First-principles data

Formula; Case; Functional; Remark; Result
amorphous Ga-Zn mixed oxide with a molar Ga-to-Zn ratio of 5:1; "Ga atom (bonded to 4 O; 2.98 Å from the defect) at an O vacancy (charge +2; the missing O was bonded to 3 Ga; nearest metals Ga at 1.9 Å, Ga at 2.6 Å, Ga at 2.8 Å, Ga at 3.0 Å and Ga at 3.0 Å)"; LAK on r2SCAN geometries; "such values missed their lab check; a learned potential made the glass; includes a lasting rearrangement of the glass"; ⁷¹Ga quadrupole coupling C_Q (eQV_zz/h) 18.4 MHz
amorphous In-Ga mixed oxide with a molar In-to-Ga ratio of 1:5; "Ga atom (bonded to 4 O; 3.60 Å from the defect) at interstitial H (charge -1; as H on metal; nearest metals Ga at 1.5 Å, In at 2.3 Å, Ga at 2.3 Å, Ga at 3.5 Å and Ga at 3.5 Å)"; LAK on r2SCAN geometries; "such values missed their lab check; a learned potential made the glass; usually not the lowest form at this charge; includes a lasting rearrangement of the glass"; ⁷¹Ga quadrupole coupling C_Q (eQV_zz/h) 26.4 MHz
amorphous Ga-Zn mixed oxide with a molar Ga-to-Zn ratio of 1:2; Ga atom (bonded to 4 O at 1.83 to 1.87 Å), defect-free, quenched sample 3; HSE06 on r2SCAN geometries; "such values missed their lab check; a learned potential made the glass; the sign means little, as η is near 1"; ⁷¹Ga quadrupole coupling C_Q (eQV_zz/h) -10.0 MHz
Ga2O3 with an amorphous structure; Ga atom (bonded to 4 O at 1.85 to 1.92 Å), defect-free, quenched sample 6; HSE06 on r2SCAN geometries; "such values missed their lab check; a learned potential made the glass"; ⁷¹Ga quadrupole coupling C_Q (eQV_zz/h) 7.7 MHz
amorphous Ga-Zn mixed oxide with a molar Ga-to-Zn ratio of 2:1; Ga atom (bonded to 4 O at 1.81 to 1.94 Å), defect-free, quenched sample 4; HSE06 on r2SCAN geometries; "such values missed their lab check; a learned potential made the glass"; ⁷¹Ga quadrupole coupling C_Q (eQV_zz/h) 24.2 MHz
amorphous Ga-Zn mixed oxide with a molar Ga-to-Zn ratio of 1:1; Ga atom (bonded to 4 O at 1.80 to 1.89 Å), defect-free, quenched sample 4; DFT (r2SCAN); "such values missed their lab check; a learned potential made the glass"; "⁷¹Ga quadrupole coupling C_Q (eQV_zz/h) 18.8 MHz; η_Q 0.47"
In-Ga-Zn oxide (amorphous, 1:4:1 metal atomic ratio); "Ga atom (bonded to 4 O; 3.50 Å from the defect) at an O vacancy (charge +2; the missing O was bonded to 1 Ga and 2 Zn; nearest metals Ga at 2.2 Å, Zn at 2.4 Å, Zn at 2.6 Å, Ga at 3.2 Å and Ga at 3.5 Å)"; LAK on r2SCAN geometries; "such values missed their lab check; a learned potential made the glass; includes a lasting rearrangement of the glass"; ⁷¹Ga quadrupole coupling C_Q (eQV_zz/h) 10.5 MHz
amorphous In-Ga mixed oxide with a molar In-to-Ga ratio of 1:2; "Ga atom (bonded to 5 O; 2.89 Å from the defect) at interstitial H (charge +1; as a hydroxyl; nearest metals Ga at 2.5 Å, Ga at 2.6 Å, Ga at 2.8 Å, Ga at 2.9 Å and In at 3.1 Å)"; DFT (r2SCAN); "such values missed their lab check; a learned potential made the glass; includes a lasting rearrangement of the glass"; "⁷¹Ga quadrupole coupling C_Q (eQV_zz/h) 11.2 MHz; η_Q 0.81"
melt-quenched amorphous InGaZnO4 (quench rate 3 K/ps); "Ga atom (bonded to 5 O; 3.75 Å from the defect) at an O vacancy with one H 2.2 Å away (charge -1; as H on metal; the missing O was bonded to 2 Ga and 1 Zn; the metals nearest to the vacant site are Ga at 1.6 Å, Ga at 1.6 Å, Zn at 2.1 Å, Ga at 3.2 Å and Zn at 3.4 Å)"; LAK on r2SCAN geometries; "such values missed their lab check; a learned potential made the glass; metals trap two of the electrons, and in HSE06 such forms are almost never as stable as charge +1; the sign means little, as η is near 1"; ⁷¹Ga quadrupole coupling C_Q (eQV_zz/h) 10.8 MHz
In-Ga-Zn oxide (amorphous, 1:3:6 metal atomic ratio); Ga atom (bonded to 4 O at 1.83 to 1.92 Å), defect-free, quenched sample 8; HSE06 on r2SCAN geometries; "such values missed their lab check; a learned potential made the glass"; ⁷¹Ga quadrupole coupling C_Q (eQV_zz/h) 16.2 MHz
In-Ga-Zn oxide (amorphous, 2:3:1 metal atomic ratio); "Ga atom (neighbours O at 1.84, 1.85, 2.06 and 2.09 Å; H at 1.60 Å; nearest metal Zn at 2.98 Å; 1.6 Å from the defect) at an O vacancy holding one H (charge -1; as H on metal; the missing O was bonded to 3 In and 1 Ga; nearest metals Ga at 2.0 Å, In at 2.3 Å, In at 2.3 Å, In at 2.4 Å and Ga at 2.8 Å)"; HSE06 on r2SCAN geometries; "such values missed their lab check; a learned potential made the glass; it may ionize in a larger cell; metals trap two of the electrons, and in HSE06 such forms are almost never as stable as charge +1; includes a lasting rearrangement of the glass; the sign means little, as η is near 1"; "⁷¹Ga quadrupole coupling C_Q (eQV_zz/h) -25.3 MHz; η_Q 0.90"
amorphous In-Ga mixed oxide with a molar In-to-Ga ratio of 2:1; Ga atom (bonded to 5 O at 1.88 to 2.02 Å), defect-free, quenched sample 7; HSE06 on r2SCAN geometries; "such values missed their lab check; a learned potential made the glass"; ⁷¹Ga quadrupole coupling C_Q (eQV_zz/h) 15.2 MHz
amorphous In-Ga oxide (In:Ga = 1:1); "Ga atom (neighbours O at 1.84, 1.87 and 1.87 Å; H at 1.67 Å; nearest metal Ga at 2.98 Å; 1.67 Å from the defect) at an O vacancy holding one H (charge +1; as H on metal; the missing O was bonded to 3 Ga; nearest metals Ga at 1.7 Å, Ga at 2.0 Å, Ga at 2.3 Å, Ga at 3.3 Å and In at 3.5 Å)"; LAK on r2SCAN geometries; "such values missed their lab check; a learned potential made the glass"; "⁷¹Ga quadrupole coupling C_Q (eQV_zz/h) -11.5 MHz; η_Q 0.58"
amorphous Ga-Zn mixed oxide with a molar Ga-to-Zn ratio of 1:5; "Ga atom (bonded to 5 O; 3.85 Å from the defect) at interstitial H (charge -1; as H on metal; nearest metals Zn at 1.6 Å, Zn at 1.7 Å, Zn at 2.5 Å, Zn at 3.0 Å and Ga at 3.0 Å)"; DFT (r2SCAN); "such values missed their lab check; a learned potential made the glass; usually not the lowest form at this charge; includes a lasting rearrangement of the glass; the sign means little, as η is near 1"; "⁷¹Ga quadrupole coupling C_Q (eQV_zz/h) 21.5 MHz; η_Q 0.90"
In-Ga-Zn oxide (amorphous, 1:2:1 metal atomic ratio); "Ga atom (bonded to 4 O; 3.62 Å from the defect) at an O vacancy holding one H (charge -1; as H on metal; the missing O was bonded to 1 In, 1 Ga and 1 Zn; nearest metals Zn at 1.7 Å, Ga at 1.9 Å, In at 2.6 Å, Ga at 3.0 Å and Ga at 3.4 Å)"; HSE06 on r2SCAN geometries; "such values missed their lab check; a learned potential made the glass; it may ionize in a larger cell; metals trap two of the electrons, and in HSE06 such forms are almost never as stable as charge +1; the sign means little, as η is near 1"; ⁷¹Ga quadrupole coupling C_Q (eQV_zz/h) -11.9 MHz
In-Ga-Zn oxide (amorphous, 1:3:2 metal atomic ratio); "Ga atom (with a share of the trapped electrons; neighbours O at 1.87, 2.02 and 2.03 Å; nearest metal Zn at 2.43 Å; 2.48 Å from the defect) at interstitial H (charge -1; as a hydroxyl; nearest metals Ga at 2.5 Å, Zn at 2.5 Å, Zn at 2.6 Å, Ga at 2.7 Å and In at 2.9 Å)"; DFT (r2SCAN); "such values missed their lab check; a learned potential made the glass; metals trap two of the electrons, and in HSE06 such forms are almost never as stable as charge +1; includes a lasting rearrangement of the glass"; "⁷¹Ga quadrupole coupling C_Q (eQV_zz/h) -41.3 MHz; η_Q 0.08"
In-Ga-Zn oxide (amorphous, 3:2:1 metal atomic ratio); "Ga atom (bonded to 4 O; 3.11 Å from the defect) at an O vacancy (charge +2; the missing O was bonded to 1 In, 1 Ga and 1 Zn; nearest metals Ga at 2.1 Å, Zn at 2.1 Å, In at 2.2 Å, Ga at 3.1 Å and Ga at 3.3 Å)"; HSE06 on r2SCAN geometries; "such values missed their lab check; a learned potential made the glass"; ⁷¹Ga quadrupole coupling C_Q (eQV_zz/h) 17.5 MHz
amorphous In-Ga mixed oxide with a molar In-to-Ga ratio of 3:1; Ga atom (bonded to 5 O at 1.85 to 2.28 Å), defect-free, quenched sample 6; DFT (r2SCAN); "such values missed their lab check; a learned potential made the glass; the sign means little, as η is near 1"; "⁷¹Ga quadrupole coupling C_Q (eQV_zz/h) 17.7 MHz; η_Q 0.92"
In-Ga-Zn oxide (amorphous, 2:1:3 metal atomic ratio); Ga atom (bonded to 5 O at 1.87 to 1.98 Å), defect-free, quenched sample 3; DFT (r2SCAN); "such values missed their lab check; a learned potential made the glass"; "⁷¹Ga quadrupole coupling C_Q (eQV_zz/h) 11.1 MHz; η_Q 0.78"